First-principles data

We ran hybrid DFT (HSE06) on Zn3ScP3 (space group P6_3/mmc) and found that its formation energy is -0.65 eV/atom.
When TcNiF6 (space group P2_1/c) is calculated with r2SCAN+U, the formation energy is -2.42 eV/atom.
When La2GeI2 (space group R-3m) is calculated with rev-vdW-DF2, the formation energy is -1.30 eV/atom.
When VAlO3 (space group R-3) is calculated with r2SCAN+U, the formation energy is -2.93 eV/atom.